First-principles data

Task: estimate the transition-state theory on HSE06-D3(BJ)//r2SCAN+rVV10 result for the reaction O-H* + SiH2I2 → O-SiHI2* + H2 (first ligand exchange) on a-SiO₂ slab with a surface OH concentration of 4.1 per nm² (1.45 nm² cell) (remark: r2SCAN+rVV10 missed its lab check on barriers; a lower path may exist; one patch of a glass that a learned potential made).
Answer: log_10 k(400 °C) for barrier crossing by the adsorbed reactant (k in s⁻¹) 1.5

Task: estimate the transition-state theory on RPBE//r2SCAN+rVV10 result for the reaction Cl* + H* → HCl(g) (recombinative desorption) at the two atoms of one dimer (Si-Cl and Si-H) on chlorine-passivated (2×1) reconstruction of the silicon (001) surface, outside the reaction site (2.36 nm² cell) (remark: r2SCAN+rVV10 missed its lab check on barriers; the products lie above the transition state; the saddle may be that of another motion).
Answer: log₁₀ of the first-order rate constant for barrier crossing at 400 °C, in s⁻¹ -3.6, log₁₀ of the first-order rate constant for barrier crossing at 600 °C, in s⁻¹ 0.5, log₁₀ of the first-order rate constant for barrier crossing at 800 °C, in s⁻¹ 3.1 and log₁₀ of the first-order rate constant for barrier crossing at 1000 °C, in s⁻¹ 4.8

Task: estimate the transition-state theory on RPBE//r2SCAN+rVV10 result for the reaction CH(CH3)2* → H* + C3H6(g) (β-hydride elimination; the group's β H atom goes to a surface Ge atom that is two bonds from its site) at the two atoms of one dimer (Ge-CH(CH3)2 and Ge-H) on otherwise clean Si(001)-2×1, with its top layer of Ge (2.36 nm² cell) (remark: not checked against measurements; a spin crossing wasn't calculated; a state with two lone dangling bonds may have a lower, spin-polarized form; the products lie above the transition state).
Answer: base-10 logarithm of the rate constant in s⁻¹ for crossing the activation barrier at 400 °C 1.1, base-10 logarithm of the rate constant in s⁻¹ for crossing the activation barrier at 600 °C 3.9, base-10 logarithm of the rate constant in s⁻¹ for crossing the activation barrier at 800 °C 5.7 and base-10 logarithm of the rate constant in s⁻¹ for crossing the activation barrier at 1000 °C 6.9